crystal	symmetry	case	method	remark	result
GeSi3	P-4m2	F on Ge's site, an ordered alloy	DD-RSH-CAM	unreliable, as a larger cell changes the relaxation energy greatly; this method missed its lab check on levels	mean phonon energy (electron capture at charge +1) 30 meV
baddeleyite-type HfO2	-	substitutional silicon on the hafnium site next to substitutional silicon on the hafnium site, charge state 0	r²SCAN	such values missed their lab check, which had only other elements	initial-state Hf 4f binding-energy shift from the perfect crystal (one atom 2.7 Å from the defect's centre) 0.46 eV
bare Ta(110)	-	ordered monolayer of the thiol C8H18S (R-SH → RS* + ½ H2, R = octyl), 4.35 molecules per nm², 1 per cell	rev-vdW-DF2	this kind of calculation missed its lab check	monolayer thickness (from the uncoated surface's top atom to the molecules', not counting H) 10.2 Å
chlorine-on-oxygen substitutional defect in amorphous indium-gallium-zinc oxide (In:Ga:Zn molar ratio of 1:3:2)	-	on the oxygen site formerly bound to gallium at 1.85 Å, indium at 2.06 and 2.12 Å and zinc at 2.47 Å	DD-PBE0	a learned potential made the glass; not checked against measurements; one site in one model	reaction energy of filling the O vacancy (negative if favourable) (from ½Cl2, charge 0 when empty and +1 when filled, Fermi level at the conduction band minimum) -0.27 eV; reaction energy of filling the O vacancy (negative if favourable) (from ½Cl2, charge +2 when empty and +1 when filled, Fermi level at the conduction band minimum) -2.44 eV
H2S on OH-terminated hexagonal La2O3(0001) with 10.0 OH per square nanometre	-	undissociated, 0.83 molecules/nm²	r2SCAN+rVV10	one of several forms of this termination; the surface is metastable, as it has a lower form; at best metastable, as a reacted form is lower in r2SCAN+rVV10	shortest bond from adsorbate S to surface La 3.58 Å; shortest hydrogen bond (S-H···O, from the adsorbate's H to the acceptor) 1.97 Å; largest change in S-H bond length on adsorption 0.032 Å
the reaction SiHCl3* → SiHCl2* + Cl* on Si-terminated PtSi(011) (axes b < a < c)	-	-	harmonic transition-state theory on RPBE//rev-vdW-DF2	the saddle is mainly another motion than the bond's breaking; the reactant is unbound in this method, so this means little	log10 of the forward rate constant in s⁻¹ (200 °C) 5.0; log10 of the forward rate constant in s⁻¹ (300 °C) 6.3; log10 of the forward rate constant in s⁻¹ (400 °C) 7.2
diamond cubic Si	Fd-3m	C on Si's site next to Pt on Si's site, charge -1, spin 1/2, about Cs symmetry, nucleus: Si with 4 Si at 2.35 to 2.37 Å, 5.96 Å from the atom with the most spin, mean of 2 alike	HSE	the isotropic part lacks core polarization	isotropic ²⁹Si hyperfine coupling a -22.6 MHz; axial ²⁹Si hyperfine coupling b (A∥ = a + 2b) -2.18 MHz
amorphous Ta2O5 film surface with an areal OH density of 4.7/nm²	-	reaction C4H10O3P* + H2 → BuPO3H2 + H* at a full inhibitor layer of butylphosphonic acid (bound by BuPO3H2 + OH* → PC4H10O3* + H2O; 4.7 per nm²), 1.27 nm² supercell, gas pressure 10 Pa	transition-state theory on r2SCAN+rVV10	this method missed its lab check on layers' densities and losses; one patch of a glass that a learned potential made; the reference surface relaxed to a lower form; the slab has a lower form	Arrhenius activation energy of the reaction from the adsorbed state (250 °C) 0.90 eV; log10 of the prefactor of the reaction from the adsorbed state in s⁻¹ (250 °C) 11.3; log10 of the rate constant of the reaction from the adsorbed state in s⁻¹ (250 °C) 2.7; log10 of the reverse rate constant in s⁻¹ (250 °C) 12.9; Arrhenius activation energy of desorption of the gaseous product (250 °C) 2.03 eV; log10 of the prefactor of desorption of the gaseous product in s⁻¹ (250 °C) 21.4
O vacancy with added S near the amorphous SiO2/amorphous InGaZnO4 interface (model 2)	-	at a depth of 2.3 Å in amorphous InGaZnO4 from interface 1	TASK	one site in one model; the glass itself may hold the carrier; includes a wider rearrangement of the stack; the same calculation in HSE06 missed its lab check	transition level above valence band of amorphous InGaZnO4 (+2/0) 0.65 eV
4H-SiC	-	titanium interstitial, under the most favourable growth conditions for the dopant, Δμ_Ti = -1.51 eV relative to the elemental phase	r2SCAN with HSE06 band edges	a lower state may be missing; an unsure finite-size correction; not checked against measurements	formation energy with Fermi level at valence band top (charge +4) 2.79 eV; formation energy with Fermi level at valence band top (charge +3) 3.25 eV
gas-phase reaction TiCl3(OiPr) → TiCl3(OH) + propene	-	-	transition-state theory on CCSD(T)//PBE0-D3(BJ)	not checked against measurements	log10 of the high-pressure rate constant in s⁻¹ (200 °C) -8.5; log10 of the high-pressure rate constant in s⁻¹ (300 °C) -4.6; log10 of the high-pressure rate constant in s⁻¹ (400 °C) -1.8
thermal ALD of Ru on Ru(0001) from Ru(chd)(CO)3, then N2O	-	doses: 10 Pa for 2 s then 100 Pa for 10 s, with 5 s purges, chd: 1,3-cyclohexadiene	a mean-field microkinetic model on rev-vdW-DF2 (worse than guessing on published processes)	this model missed its lab check; the model has no sink for the precursor's carbon, so any that stays limits growth; no sign that the precursor is stable; rests on which adsorbates are assumed to crowd each other; the precursor may go on decomposing, so the real window may end far lower; by-products leave only because the model's crowding weakens their binding	highest temperature of the ALD window (scanned from 50 to 400 °C) 75 °C